Calculated properties

| crystal | system | method | result |
|---|---|---|---|
| isolated neutral Al–Ni atom pair | lowest electronic state found, spin-unrestricted | scalar-relativistic r2SCAN | total spin squared ⟨S²⟩ at an interatomic distance of 0.5 Å 3.75; total spin squared ⟨S²⟩ at an interatomic distance of 0.6 Å 3.75; total spin squared ⟨S²⟩ at an interatomic distance of 0.7 Å 3.75; total spin squared ⟨S²⟩ at an interatomic distance of 0.8 Å 3.75; total spin squared ⟨S²⟩ at an interatomic distance of 0.9 Å 1.13; total spin squared ⟨S²⟩ at an interatomic distance of 1 Å 0.77 |
| isolated neutral Sc–La atom pair | lowest electronic state found, spin-unrestricted | scalar-relativistic r2SCAN | total spin squared ⟨S²⟩ at an interatomic distance of 0.7 Å 0.00; total spin squared ⟨S²⟩ at an interatomic distance of 0.8 Å 0.00; total spin squared ⟨S²⟩ at an interatomic distance of 0.9 Å 0.00; total spin squared ⟨S²⟩ at an interatomic distance of 1 Å 2.05; total spin squared ⟨S²⟩ at an interatomic distance of 1.1 Å 2.01; total spin squared ⟨S²⟩ at an interatomic distance of 1.2 Å 6.01 |
| an isolated pair of neutral Fe and Ag atoms | lowest electronic state found, spin-unrestricted | scalar-relativistic r2SCAN | total spin squared ⟨S²⟩ at an interatomic distance of 0.7 Å 3.75; total spin squared ⟨S²⟩ at an interatomic distance of 0.8 Å 3.76; total spin squared ⟨S²⟩ at an interatomic distance of 0.9 Å 3.76; total spin squared ⟨S²⟩ at an interatomic distance of 1 Å 3.76; total spin squared ⟨S²⟩ at an interatomic distance of 1.1 Å 3.76; total spin squared ⟨S²⟩ at an interatomic distance of 1.2 Å 3.76 |
| isolated neutral Br–Au atom pair | lowest electronic state found, spin-unrestricted | scalar-relativistic r2SCAN | total spin squared ⟨S²⟩ at an interatomic distance of 0.8 Å 0.00; total spin squared ⟨S²⟩ at an interatomic distance of 0.9 Å 0.00; total spin squared ⟨S²⟩ at an interatomic distance of 1 Å 0.00; total spin squared ⟨S²⟩ at an interatomic distance of 1.1 Å 0.00; total spin squared ⟨S²⟩ at an interatomic distance of 1.2 Å 0.00; total spin squared ⟨S²⟩ at an interatomic distance of 1.3 Å 0.00 |
| isolated neutral Ar–Lu atom pair | lowest electronic state found, spin-unrestricted | scalar-relativistic r2SCAN | total spin squared ⟨S²⟩ at an interatomic distance of 0.7 Å 0.75; total spin squared ⟨S²⟩ at an interatomic distance of 0.8 Å 0.75; total spin squared ⟨S²⟩ at an interatomic distance of 0.9 Å 0.75; total spin squared ⟨S²⟩ at an interatomic distance of 1 Å 0.80; total spin squared ⟨S²⟩ at an interatomic distance of 1.1 Å 3.77; total spin squared ⟨S²⟩ at an interatomic distance of 1.2 Å 0.75 |
| isolated neutral S–I atom pair | lowest electronic state found, spin-unrestricted | scalar-relativistic r2SCAN | total spin squared ⟨S²⟩ at an interatomic distance of 0.6 Å 3.76; total spin squared ⟨S²⟩ at an interatomic distance of 0.7 Å 3.76; total spin squared ⟨S²⟩ at an interatomic distance of 0.8 Å 3.76; total spin squared ⟨S²⟩ at an interatomic distance of 0.9 Å 3.76; total spin squared ⟨S²⟩ at an interatomic distance of 1 Å 0.76; total spin squared ⟨S²⟩ at an interatomic distance of 1.1 Å 0.76 |
| an isolated pair of neutral P and Re atoms | lowest electronic state found, spin-unrestricted | scalar-relativistic r2SCAN | total spin squared ⟨S²⟩ at an interatomic distance of 2 Å 2.21 |
| isolated neutral Xe–Os atom pair | lowest electronic state found, spin-unrestricted | scalar-relativistic r2SCAN | total spin squared ⟨S²⟩ at an interatomic distance of 1.5 Å 2.01; total spin squared ⟨S²⟩ at an interatomic distance of 1.6 Å 2.01; total spin squared ⟨S²⟩ at an interatomic distance of 1.8 Å 2.01; total spin squared ⟨S²⟩ at an interatomic distance of 2 Å 2.01; total spin squared ⟨S²⟩ at an interatomic distance of 2.2 Å 1.00; total spin squared ⟨S²⟩ at an interatomic distance of 2.4 Å 6.01 |
| isolated neutral Ga–Rb atom pair | lowest electronic state found, spin-unrestricted | scalar-relativistic r2SCAN | total spin squared ⟨S²⟩ at an interatomic distance of 0.6 Å 6.01; total spin squared ⟨S²⟩ at an interatomic distance of 0.7 Å 2.02; total spin squared ⟨S²⟩ at an interatomic distance of 0.8 Å 2.02; total spin squared ⟨S²⟩ at an interatomic distance of 0.9 Å 2.01; total spin squared ⟨S²⟩ at an interatomic distance of 1 Å 2.01; total spin squared ⟨S²⟩ at an interatomic distance of 1.1 Å 2.01 |
| isolated neutral Xe–W atom pair | lowest electronic state found, spin-unrestricted | scalar-relativistic r2SCAN | total spin squared ⟨S²⟩ at an interatomic distance of 1.5 Å 6.02; total spin squared ⟨S²⟩ at an interatomic distance of 1.6 Å 6.03; total spin squared ⟨S²⟩ at an interatomic distance of 1.8 Å 6.04; total spin squared ⟨S²⟩ at an interatomic distance of 2 Å 6.04; total spin squared ⟨S²⟩ at an interatomic distance of 2.2 Å 12.01; total spin squared ⟨S²⟩ at an interatomic distance of 2.4 Å 12.01 |
| isolated system of two neutral silver atoms | lowest electronic state found, spin-unrestricted | scalar-relativistic r2SCAN | total spin squared ⟨S²⟩ at an interatomic distance of 1.4 Å 0.00; total spin squared ⟨S²⟩ at an interatomic distance of 1.5 Å 0.00; total spin squared ⟨S²⟩ at an interatomic distance of 1.6 Å 0.00; total spin squared ⟨S²⟩ at an interatomic distance of 1.8 Å 0.00; total spin squared ⟨S²⟩ at an interatomic distance of 2 Å 0.00; total spin squared ⟨S²⟩ at an interatomic distance of 2.2 Å 0.00 |
| isolated neutral B–Hf atom pair | lowest electronic state found, spin-unrestricted | scalar-relativistic r2SCAN | total spin squared ⟨S²⟩ at an interatomic distance of 1 Å 0.76; total spin squared ⟨S²⟩ at an interatomic distance of 1.1 Å 0.76; total spin squared ⟨S²⟩ at an interatomic distance of 1.2 Å 0.75; total spin squared ⟨S²⟩ at an interatomic distance of 1.3 Å 0.75; total spin squared ⟨S²⟩ at an interatomic distance of 1.4 Å 0.75; total spin squared ⟨S²⟩ at an interatomic distance of 1.5 Å 0.77 |
| isolated neutral Co–Ni atom pair | lowest electronic state found, spin-unrestricted | scalar-relativistic r2SCAN | total spin squared ⟨S²⟩ at an interatomic distance of 0.25 Å 4.01; total spin squared ⟨S²⟩ at an interatomic distance of 0.3 Å 3.97; total spin squared ⟨S²⟩ at an interatomic distance of 0.35 Å 0.76; total spin squared ⟨S²⟩ at an interatomic distance of 0.4 Å 3.76; total spin squared ⟨S²⟩ at an interatomic distance of 0.45 Å 0.75; total spin squared ⟨S²⟩ at an interatomic distance of 0.5 Å 3.75 |
| isolated neutral N–Se atom pair | lowest electronic state found, spin-unrestricted | scalar-relativistic r2SCAN | total spin squared ⟨S²⟩ at an interatomic distance of 0.9 Å 0.75; total spin squared ⟨S²⟩ at an interatomic distance of 1 Å 0.75; total spin squared ⟨S²⟩ at an interatomic distance of 1.1 Å 0.75; total spin squared ⟨S²⟩ at an interatomic distance of 1.2 Å 0.75; total spin squared ⟨S²⟩ at an interatomic distance of 1.3 Å 0.76; total spin squared ⟨S²⟩ at an interatomic distance of 1.4 Å 0.76 |
| isolated neutral Pt–Pb atom pair | lowest electronic state found, spin-unrestricted | scalar-relativistic r2SCAN | total spin squared ⟨S²⟩ at an interatomic distance of 0.45 Å 2.01; total spin squared ⟨S²⟩ at an interatomic distance of 0.5 Å 1.00; total spin squared ⟨S²⟩ at an interatomic distance of 0.6 Å 2.01; total spin squared ⟨S²⟩ at an interatomic distance of 0.7 Å 2.01; total spin squared ⟨S²⟩ at an interatomic distance of 0.8 Å 2.01; total spin squared ⟨S²⟩ at an interatomic distance of 0.9 Å 2.01 |
| isolated neutral Be–Ru atom pair | lowest electronic state found, spin-unrestricted | scalar-relativistic r2SCAN | total spin squared ⟨S²⟩ at an interatomic distance of 0.9 Å 0.00; total spin squared ⟨S²⟩ at an interatomic distance of 1 Å 0.00; total spin squared ⟨S²⟩ at an interatomic distance of 1.1 Å 2.02; total spin squared ⟨S²⟩ at an interatomic distance of 1.2 Å 2.01; total spin squared ⟨S²⟩ at an interatomic distance of 1.3 Å 2.10; total spin squared ⟨S²⟩ at an interatomic distance of 1.4 Å 2.15 |
| isolated neutral Ga–Cd atom pair | lowest electronic state found, spin-unrestricted | scalar-relativistic r2SCAN | total spin squared ⟨S²⟩ at an interatomic distance of 1.3 Å 3.76; total spin squared ⟨S²⟩ at an interatomic distance of 1.4 Å 3.76; total spin squared ⟨S²⟩ at an interatomic distance of 1.5 Å 0.76; total spin squared ⟨S²⟩ at an interatomic distance of 1.6 Å 0.76; total spin squared ⟨S²⟩ at an interatomic distance of 1.8 Å 0.76; total spin squared ⟨S²⟩ at an interatomic distance of 2 Å 0.76 |
| isolated neutral Rb–Hf atom pair | lowest electronic state found, spin-unrestricted | scalar-relativistic r2SCAN | total spin squared ⟨S²⟩ at an interatomic distance of 2.4 Å 3.81; total spin squared ⟨S²⟩ at an interatomic distance of 2.6 Å 3.83; total spin squared ⟨S²⟩ at an interatomic distance of 2.8 Å 3.84; total spin squared ⟨S²⟩ at an interatomic distance of 3 Å 3.84 |
| isolated neutral H–In atom pair | lowest electronic state found, spin-unrestricted | scalar-relativistic r2SCAN | total spin squared ⟨S²⟩ at an interatomic distance of 0.25 Å 2.00; total spin squared ⟨S²⟩ at an interatomic distance of 0.3 Å 2.00; total spin squared ⟨S²⟩ at an interatomic distance of 0.35 Å 2.00; total spin squared ⟨S²⟩ at an interatomic distance of 0.4 Å 2.00; total spin squared ⟨S²⟩ at an interatomic distance of 0.45 Å 2.00; total spin squared ⟨S²⟩ at an interatomic distance of 0.5 Å 2.00 |
| an isolated pair of neutral Ca and Re atoms | lowest electronic state found, spin-unrestricted | scalar-relativistic r2SCAN | total spin squared ⟨S²⟩ at an interatomic distance of 0.3 Å 0.76; total spin squared ⟨S²⟩ at an interatomic distance of 0.35 Å 0.76; total spin squared ⟨S²⟩ at an interatomic distance of 0.4 Å 0.76; total spin squared ⟨S²⟩ at an interatomic distance of 0.45 Å 0.76; total spin squared ⟨S²⟩ at an interatomic distance of 0.5 Å 0.76; total spin squared ⟨S²⟩ at an interatomic distance of 0.6 Å 0.75 |
| an isolated pair of neutral F and Nb atoms | lowest electronic state found, spin-unrestricted | scalar-relativistic r2SCAN | total spin squared ⟨S²⟩ at an interatomic distance of 0.2 Å 0.00; total spin squared ⟨S²⟩ at an interatomic distance of 0.25 Å 0.00; total spin squared ⟨S²⟩ at an interatomic distance of 0.3 Å 0.00; total spin squared ⟨S²⟩ at an interatomic distance of 0.35 Å 0.00; total spin squared ⟨S²⟩ at an interatomic distance of 0.4 Å 0.00; total spin squared ⟨S²⟩ at an interatomic distance of 0.45 Å 0.00 |
| an isolated pair of neutral As and Sb atoms | lowest electronic state found, spin-unrestricted | scalar-relativistic r2SCAN | total spin squared ⟨S²⟩ at an interatomic distance of 0.7 Å 0.00; total spin squared ⟨S²⟩ at an interatomic distance of 0.8 Å 0.00; total spin squared ⟨S²⟩ at an interatomic distance of 0.9 Å 0.00; total spin squared ⟨S²⟩ at an interatomic distance of 1 Å 0.00; total spin squared ⟨S²⟩ at an interatomic distance of 1.1 Å 0.00; total spin squared ⟨S²⟩ at an interatomic distance of 1.2 Å 0.00 |
| isolated neutral N–I atom pair | lowest electronic state found, spin-unrestricted | scalar-relativistic r2SCAN | total spin squared ⟨S²⟩ at an interatomic distance of 0.2 Å 0.00; total spin squared ⟨S²⟩ at an interatomic distance of 0.25 Å 0.00; total spin squared ⟨S²⟩ at an interatomic distance of 0.3 Å 0.00; total spin squared ⟨S²⟩ at an interatomic distance of 0.35 Å 0.00; total spin squared ⟨S²⟩ at an interatomic distance of 0.4 Å 2.01; total spin squared ⟨S²⟩ at an interatomic distance of 0.45 Å 2.01 |
| isolated neutral Co–Au atom pair | lowest electronic state found, spin-unrestricted | scalar-relativistic r2SCAN | total spin squared ⟨S²⟩ at an interatomic distance of 1.4 Å 2.22; total spin squared ⟨S²⟩ at an interatomic distance of 1.5 Å 2.25; total spin squared ⟨S²⟩ at an interatomic distance of 1.6 Å 2.16; total spin squared ⟨S²⟩ at an interatomic distance of 1.8 Å 2.04; total spin squared ⟨S²⟩ at an interatomic distance of 2 Å 2.06; total spin squared ⟨S²⟩ at an interatomic distance of 2.2 Å 2.07 |
| an isolated pair of neutral He and Bi atoms | lowest electronic state found, spin-unrestricted | scalar-relativistic r2SCAN | total spin squared ⟨S²⟩ at an interatomic distance of 2.4 Å 3.75; total spin squared ⟨S²⟩ at an interatomic distance of 2.6 Å 3.75; total spin squared ⟨S²⟩ at an interatomic distance of 2.8 Å 3.75; total spin squared ⟨S²⟩ at an interatomic distance of 3 Å 3.75; total spin squared ⟨S²⟩ at an interatomic distance of 3.25 Å 3.75 |
| isolated neutral Si–Xe atom pair | lowest electronic state found, spin-unrestricted | scalar-relativistic r2SCAN | total spin squared ⟨S²⟩ at an interatomic distance of 2 Å 2.02; total spin squared ⟨S²⟩ at an interatomic distance of 2.2 Å 2.02; total spin squared ⟨S²⟩ at an interatomic distance of 2.4 Å 2.02; total spin squared ⟨S²⟩ at an interatomic distance of 2.6 Å 2.02; total spin squared ⟨S²⟩ at an interatomic distance of 2.8 Å 2.01 |
| an isolated pair of neutral F and Br atoms | lowest electronic state found, spin-unrestricted | scalar-relativistic r2SCAN | total spin squared ⟨S²⟩ at an interatomic distance of 0.15 Å 2.00; total spin squared ⟨S²⟩ at an interatomic distance of 0.2 Å 2.00; total spin squared ⟨S²⟩ at an interatomic distance of 0.25 Å 0.00; total spin squared ⟨S²⟩ at an interatomic distance of 0.3 Å 0.00; total spin squared ⟨S²⟩ at an interatomic distance of 0.35 Å 0.00; total spin squared ⟨S²⟩ at an interatomic distance of 0.4 Å 0.00 |
| isolated neutral F–Tl atom pair | lowest electronic state found, spin-unrestricted | scalar-relativistic r2SCAN | total spin squared ⟨S²⟩ at an interatomic distance of 0.6 Å 2.00; total spin squared ⟨S²⟩ at an interatomic distance of 0.7 Å 2.01; total spin squared ⟨S²⟩ at an interatomic distance of 0.8 Å 2.01; total spin squared ⟨S²⟩ at an interatomic distance of 0.9 Å 2.01; total spin squared ⟨S²⟩ at an interatomic distance of 1 Å 2.01; total spin squared ⟨S²⟩ at an interatomic distance of 1.1 Å 2.00 |
| isolated neutral N–Hg atom pair | lowest electronic state found, spin-unrestricted | scalar-relativistic r2SCAN | total spin squared ⟨S²⟩ at an interatomic distance of 1.1 Å 0.75; total spin squared ⟨S²⟩ at an interatomic distance of 1.2 Å 0.76; total spin squared ⟨S²⟩ at an interatomic distance of 1.3 Å 0.76; total spin squared ⟨S²⟩ at an interatomic distance of 1.4 Å 0.76; total spin squared ⟨S²⟩ at an interatomic distance of 1.5 Å 0.76; total spin squared ⟨S²⟩ at an interatomic distance of 1.6 Å 0.76 |
| isolated neutral C–Fe atom pair | lowest electronic state found, spin-unrestricted | scalar-relativistic r2SCAN | total spin squared ⟨S²⟩ at an interatomic distance of 1.4 Å 2.08 |
| an isolated pair of neutral He and Cl atoms | lowest electronic state found, spin-unrestricted | scalar-relativistic r2SCAN | total spin squared ⟨S²⟩ at an interatomic distance of 1.2 Å 0.75; total spin squared ⟨S²⟩ at an interatomic distance of 1.3 Å 0.75; total spin squared ⟨S²⟩ at an interatomic distance of 1.4 Å 0.76; total spin squared ⟨S²⟩ at an interatomic distance of 1.5 Å 0.76; total spin squared ⟨S²⟩ at an interatomic distance of 1.6 Å 0.76; total spin squared ⟨S²⟩ at an interatomic distance of 1.8 Å 0.76 |
| isolated neutral Rb–Os atom pair | lowest electronic state found, spin-unrestricted | scalar-relativistic r2SCAN | total spin squared ⟨S²⟩ at an interatomic distance of 1.4 Å 0.76; total spin squared ⟨S²⟩ at an interatomic distance of 1.5 Å 0.75; total spin squared ⟨S²⟩ at an interatomic distance of 1.6 Å 0.75; total spin squared ⟨S²⟩ at an interatomic distance of 1.8 Å 0.76; total spin squared ⟨S²⟩ at an interatomic distance of 2 Å 0.79; total spin squared ⟨S²⟩ at an interatomic distance of 2.2 Å 3.81 |